Computed values

compound, functional, Hill shear modulus [GPa], E_Hill [GPa], single-crystal elastic constant C11 [GPa], single-crystal elastic constant C12 [GPa], single-crystal elastic constant C44 [GPa], expt.
indium(III) phosphide, LDA, 33.51, 86.61, 98.40, 55.12, 44.92, "shear modulus 33 GPa, Young's modulus 89 GPa, C11 102.2 GPa (zinc-blende, single crystal, 298 K, average of three measurements, ultrasound velocity), C12 57.6 GPa (single crystal, 298 K), C44 45.6 GPa (298 K)"